First-principles data

[RPBE//r²SCAN+rVV10] clean Mo(110), reaction FC6H4NH2 → C6H5FN* + H* (by C-H scission), lateral cell area: 1.12 nm² (remark: r2SCAN+rVV10 missed its lab check on barriers): activation barrier (from the adsorbed state) = 0.91 eV, transition-state energy (relative to the separated reactants) = -0.16 eV
[LAK on r²SCAN geometries] amorphous Ga-Zn mixed oxide with a molar Ga-to-Zn ratio of 1:1, Ga atom (neighbours O at 1.81, 1.83, 1.86 and 1.88 Å; nearest metal Ga at 3.00 Å; 4.43 Å from the defect) at an O vacancy (charge +1; the missing O was bonded to 3 Ga; nearest metals Ga at 1.9 Å, Ga at 2.3 Å, Zn at 2.8 Å, Ga at 3.0 Å and Zn at 3.4 Å) (remark: not checked against measurements; a learned potential made the glass; the isotropic part lacks core polarization; this form is never the stable one in HSE06): isotropic ⁶⁹Ga hyperfine coupling = 96.0 MHz, principal ⁶⁹Ga hyperfine value (smallest in size) = 93.0 MHz, principal ⁶⁹Ga hyperfine value (middle in size) = 93.0 MHz, principal ⁶⁹Ga hyperfine value (largest in size) = 102 MHz
[PBEsol on rescaled r²SCAN geometries] AlRu (space group Pm-3m, no. 221), isolated 3.01 nm thick (111) slab, 35 atomic layers, symmetric Al termination: density of states at the Fermi level = 0.840 states/(eV atom)
[rev-vdW-DF2] Si(100)-(2×1) with 0.5 ML NH2 and 0.5 ML H (one of each on every dimer, NH2 all on one side of the row), band of the Mo-N stretch of NH bonded to Mo and Si (mixed with the Si-N stretch of NH bonded to Mo and Si; one mode per cell) at the reacting site after the step N-H* + MoO2Cl2 → N-MoO2Cl* + HCl, lateral cell size 1.2 nm² (remark: not checked against measurements; the product may have lower forms): infrared intensity (per cell, field normal to the surface) = 61 km/mol
[ωB97X-D3(BJ)] gaseous BiPh⁻, doublet, anion of: phenylbismuth: zero-point energy = 2.408 eV
[HSE06 on r²SCAN geometries] amorphous InGaZnO4 generated with a cooling rate of 270 K/ps, In atom (bonded to 6 O; 3.82 Å from the defect) at interstitial H (charge -1; as H on metal; nearest metals In at 1.8 Å, In at 1.9 Å, In at 2.6 Å, Zn at 3.2 Å and In at 3.6 Å) (remark: such values missed their lab check, which had only other elements; a learned potential made the glass; usually not the lowest form at this charge): quadrupole coupling C_Q of ¹¹⁵In = -194 MHz
[ωB97M-V/SMD//B3LYP-D4] cleavage of the Si–O bond in Si(CH3)(OH)2-OSiH3, a molecular model of low-k organosilicate glass, by aqueous H3PO4, associative pathway, 3 additional explicit waters, etchant concentration 1 mol/L (remark: this method missed its lab check): gas-phase electronic part of the Gibbs energy barrier at 25 °C = -39.8 kJ/mol, continuum solvation part of the Gibbs energy barrier at 25 °C = 60.3 kJ/mol, zero-point part of the Gibbs energy barrier at 25 °C = 4.7 kJ/mol, thermal enthalpy part of the Gibbs energy barrier at 25 °C = -4.6 kJ/mol, entropic (-TΔS) part of the Gibbs energy barrier at 25 °C = 64.7 kJ/mol
[HSE06 on r²SCAN geometries] a-InGaZnO (In:Ga:Zn = 4:2:3), O atom (neighbours Ga at 1.93 Å (which has 5 O), Zn at 1.93 Å (4 O), In at 2.13 Å (5 O); 3.11 Å from the defect) at an O vacancy holding two H (charge 0; as two H on metals; the missing O was bonded to 4 In; nearest metals In at 2.1 Å, In at 2.2 Å, In at 2.6 Å, In at 2.6 Å and In at 3.3 Å) (remark: such values missed their lab check; a learned potential made the glass): quadrupole coupling C_Q of ¹⁷O = 5.14 MHz, field-gradient asymmetry η = 0.24